We ran DFT (r2SCAN) on Al3AsSb2 (P63mc) and found that its volume is 27 Å³ per atom.
When ordered Hf₀.₅Ti₀.₅Te (P-62m) is calculated with r2SCAN+rVV10+SOC, the volume is 22 Å³ per atom.
We ran hybrid DFT (HSE06) on Mg₆SeS₂Te₃ (P31m) and found that its volume is 28 Å³ per atom.
When Sr2Ba3CdPb2Te8 (C2/m) is calculated with SevenNet-l3i5 (machine-learned potential), the volume is 39 Å³ per atom.
When YHfP₂ (R-3m) is calculated with DFT-PBEsol, the volume is 19 Å³ per atom.
When Cs₃K₃H₄F₂ (C2) is calculated with DFT (r2SCAN), the volume is 26 Å³ per atom.
When Sc4GaC2Sb (P-6m2) is calculated with MACE-MPA-0 (machine-learned potential), the volume is 18 Å³ per atom.
We ran DFT-PBEsol on Na4In3RhSe8 (R-3m) and found that its volume is 23 Å³ per atom.
When Sc2RuCo (Fm-3m) is calculated with DFT (r2SCAN), the volume is 16 Å³ per atom.
When Sc2Zr3TiNb2C8 (C2/m) is calculated with DFT (r2SCAN), the volume is 12 Å³ per atom.
When Ca₃La₆B₂CSn₃ (C2/m) is calculated with DFT-PBEsol, the volume is 27 Å³ per atom.
When ordered CdS₀.₇₅Se₀.₂₅ (Cm) is calculated with hybrid DFT (HSE06), the volume is 26 Å³ per atom.